First-principles data

Zn2SnO3(CO3) in P2/m, #10
functional: r2SCAN+rVV10
ρ: 5.41 g/cm³
energy relative to competing phases: 74 meV per atom
E_coh: 4.82 eV per atom

Bi2NiSiS6 in P1, #1
functional: r2SCAN+rVV10
ρ: 4.97 g/cm³
energy relative to competing phases: 56 meV per atom
E_coh: 3.83 eV per atom

Co2ZrGe (cobalt zirconium germanide) in Fm-3m, #225
functional: DFT-r2SCAN
formation energy per atom: -0.4 eV per atom

Hf6V2Ge (hafnium vanadium germanide) in P-62m, #189
functional: DFT-r2SCAN
ρ: 11.50 g/cm³
energy relative to competing phases: 133 meV per atom
E_coh: 5.82 eV per atom
density of states at the Fermi level: 0.76 per eV per atom

Ba3Zn3N4 (barium zinc nitride) in Pmmn, #59
functional: DFT-r2SCAN
ρ: 5.51 g/cm³
energy relative to competing phases: 78 meV per atom
E_coh: 3.43 eV per atom
density of states at the Fermi level: 0.21 per eV per atom

Ba2ThGeO6 in P6_3/mmc, #194
functional: DFT-r2SCAN
volume per atom: 16 A^3/atom

La2HfO4 (lanthanum hafnium oxide) in R-3m, #166
functional: DFT-r2SCAN
ρ: 7.06 g/cm³
energy relative to competing phases: 81 meV per atom
E_coh: 7.06 eV per atom
density of states at the Fermi level: 0.06 per eV per atom

SrCoMoN3 (strontium cobalt molybdenum nitride) in P2_1/c, #14
functional: DFT-r2SCAN
formation energy per atom: -0.6 eV per atom

LaNbO3 (lanthanum niobium oxide) in P4/mbm, #127
functional: DFT-r2SCAN
magnetic moment: 0.0 μ_B/atom

TaPd2Se4 (tantalum palladium selenide) in C2/m, #12
functional: r2SCAN+rVV10
formation energy per atom: -0.6 eV per atom

Mg2Zn2SiN4 in P-1, #2, nonmagnetic calculation
functional: DFT-r2SCAN
formation energy per atom: -0.7 eV per atom

V5CoGa4 intermetallic in P4/m, #83, double counting: fixed, bands: pbesol, kelvin: 600
functional: PBEsol+DMFT at 600 K with a fixed double counting, paramagnetic
DMFT spectral gap in the paramagnetic state: 0.0 eV
DMFT mass enhancement 1/Z: 1.61
Sommerfeld parameter γ per f.u. in dynamical mean-field theory (DMFT): 35.5 mJ/(mol K²)
maximum single-axis long-lived local moment of the paramagnetic phase from DMFT: 0.67 μB
maximum DMFT instantaneous local moment √⟨m_z²⟩: 1.91 μB

Mg2VSe4F in P-1, #2
functional: r2SCAN+rVV10
volume per atom: 20 A^3/atom

K2BC3N3 in Fdd2, #43
functional: AFQMC on cohesion (against r2SCAN)
change in cohesive energy on going from DFT to auxiliary-field QMC: -0.04 eV per atom

Tl3HSe2O8 in C2/m, #12
functional: DFT-r2SCAN
formation energy per atom: -0.9 eV per atom

Sn3VO5 (tin vanadium oxide) in P2_1/c, #14
functional: r2SCAN+U+rVV10
formation energy per atom: -1.8 eV per atom

MoCu6 in R-3
functional: DFT-r2SCAN
formation energy per atom: 0.2 eV per atom

Mg4MnO5 (magnesium manganese oxide) in P2/c, #13
functional: r2SCAN+U
formation energy per atom: -2.8 eV per atom

LuScCr4Si4 (lutetium scandium chromium silicide) in P4/mmm, #123
functional: DFT-r2SCAN
bulk modulus B0: 105 GPa

RbKLiAlF6 in Pnma, #62
functional: DFT-HSE06
calculated VBM–CBM gap: 10.0 eV

Ca2Cu2Si (calcium copper silicide) in C2/c, #15
functional: the RPA on a reaction (on r2SCAN's orbitals, with some energies from r2SCAN)
remark: from its rivals
RPA-calculated energy liberated on incorporation of N2: 4.28 eV per molecule

Y2Mn3Al intermetallic in R-3m, #166
functional: DFT-r2SCAN
volume per atom: 20 A^3/atom

YCrC2 in P63/mmc, double counting: fixed, bands: pbesol, kelvin: 600
functional: PBEsol+DMFT at 600 K with a fixed double counting
magnetic-ion share of the DMFT DOS at the gap edge where that share is smaller (0 if gapless or if a wide band sets the gap): 0.00 %

BaCu4N2 (barium copper nitride) in P-1, #2
functional: DFT-r2SCAN
maximum on-site magnetic moment: 0.22 μB
magnetic polarization J: 0.00 T
unsigned degree of spin polarisation at EF: 0.00 %
energy gain of the FM state over the most stable alternative spin configuration: -35 meV per magnetic atom

Mg11Ni2Mn7Ge10O40 in R-3m, #166
functional: r2SCAN+U
maximum on-site magnetic moment: 4.20 μB
magnetic polarization J: 0.00 T
energy gain of the FM state over the most stable alternative spin configuration: -47 meV per magnetic atom

Co3In2P4 (cobalt indium phosphide) in P2_1/m, #11
functional: r2SCAN+rVV10
volume per atom: 16 A^3/atom

NbMn4P5 (niobium manganese phosphide) in Pmn2_1, #31, nonmagnetic calculation
functional: DFT-r2SCAN
formation energy per atom: -0.5 eV per atom

Y2CuHfO6 in P21/m
functional: DFT-r2SCAN
formation energy per atom: -3.2 eV per atom

BiRuTaO7 (bismuth ruthenium tantalum oxide) in P2_1, #4
functional: r2SCAN+rVV10
formation energy per atom: -1.8 eV per atom

Nb2Fe in Cmmm
functional: DFT-r2SCAN
ρ: 8.37 g/cm³
energy relative to competing phases: 42 meV per atom
E_coh: 5.82 eV per atom
density of states at the Fermi level: 1.03 per eV per atom

Y2VMoO6 (yttrium vanadium molybdenum oxide) in R3, #146
functional: r2SCAN+U
volume per atom: 12 A^3/atom

TaCO4 in P1
functional: r2SCAN+rVV10
volume per atom: 14 A^3/atom